Calculated properties

At the r²SCAN level, Ca2Pb4Se3S3 (P2/m) shows an E_form of -1.2 eV atom⁻¹.
At the r2SCAN+SOC level, NbRu5Al4 (P4/mmm) (remark: doubtful: it includes the strain energy of another functional's geometry) shows an E_form of -0.7 eV atom⁻¹.
At the LDA level, ZrW2SeS5 (Cm) (remark: doubtful: it includes the strain energy of another functional's geometry) shows an E_form of -0.9 eV atom⁻¹.
According to PBEsol, K2Ga2IBr5 (P1) has an E_form of -1.2 eV atom⁻¹.
At the RPA@r2SCAN level, La2IrRu2Ni (C2/m) shows an E_form of -0.3 eV atom⁻¹.
According to LDA, ScBi2S4 (R-3m) (remark: doubtful: it includes the strain energy of another functional's geometry) has an E_form of -0.9 eV atom⁻¹.
At the PET-OMat-S (machine-learned potential) level, Ba2Al7Sn (P-4m2) shows an E_form of -0.3 eV atom⁻¹.
At the r²SCAN level, CrTi5HfN7 (R3m) shows an E_form of -1.8 eV atom⁻¹.
At the rev-vdW-DF2 level, 2H-MoSSe (P63mc) shows an E_form of -0.6 eV atom⁻¹.
According to RPA@r2SCAN, ZrV2N (Cmmm) (remark: doubtful: it includes the strain energy of another functional's geometry) has an E_form of -0.7 eV atom⁻¹.
At the MS1 level, CeLi2Zn3 (P6/mmm) (remark: doubtful: it includes the strain energy of another functional's geometry) shows an E_form of -0.2 eV atom⁻¹.
At the HSE06 level, Co2AgSn4 (R-3m) shows an E_form of 0.1 eV atom⁻¹.
According to PET-OMAD-S (machine-learned potential), PbCd2Te3 (C2/c) has an E_form of -0.3 eV atom⁻¹.
According to PBEsol, Fe5MnNi6 (Immm) has an E_form of 0.0 eV atom⁻¹.
According to vdW-DF2, Sc3RhGaAl2SnGe (Ima2) (remark: doubtful: it includes the strain energy of another functional's geometry) has an E_form of -0.6 eV atom⁻¹.
At the PET-OMat-S (machine-learned potential) level, Sn2VS4Te2 (Cm) (remark: doubtful: it includes the strain energy of another functional's geometry) shows an E_form of -0.3 eV atom⁻¹.
According to MACE-MPA-0 (machine-learned potential), RuPt8 (I4/mmm) has an E_form of 0.0 eV atom⁻¹.
At the HSE06 level, RuZrNbN2 (R3m) (remark: doubtful: it includes the strain energy of another functional's geometry) shows an E_form of -0.9 eV atom⁻¹.
According to r²SCAN, CoNi2In (I-4m2) has an E_form of 0.1 eV atom⁻¹.
At the rev-vdW-DF2 level, LaIrGa2 (Cmcm) shows an E_form of -0.7 eV atom⁻¹.
At the r²SCAN level, YHfGe (I4/mmm) shows an E_form of -0.7 eV atom⁻¹.
According to TM, Sc3HfN4 (Cmmm) (remark: doubtful: it includes the strain energy of another functional's geometry) has an E_form of -2.1 eV atom⁻¹.
At the PBEsol level, CaCd2AsSb (P3m1) shows an E_form of -0.5 eV atom⁻¹.
According to PET-OMat-S (machine-learned potential), copper zinc silicon selenide (Pmn21) has an E_form of -0.4 eV atom⁻¹.